Calculated properties

| Compound | Case | Method | Remark | Initial-state oxygen 1s core-electron binding energy minus its mean value in the film without defects [eV] | O 1s BE shift (initial state only, same atom, defective minus pristine) [eV] |
|---|---|---|---|---|---|
| melt-quenched amorphous InGaZnO4 (quench rate 3 K/ps) | O atom (bonded to 1 In, 1 Ga and 2 Zn; 3.90 Å from the defect) at an O vacancy holding one H (charge -1; as H on metal; the missing O was bonded to 3 Ga; nearest metals Ga at 1.9 Å, Ga at 2.4 Å, Ga at 2.5 Å, Ga at 2.7 Å and Zn at 3.4 Å) | r2SCAN | not checked against measurements; a learned potential made the glass; it may ionize in a larger cell; metals trap two of the electrons, and in HSE06 such forms are almost never as stable as charge +1; without the cell's charged background, about 0.2 eV higher per unit of positive charge; with the core hole its sign may differ | 0.31 | 0.05 |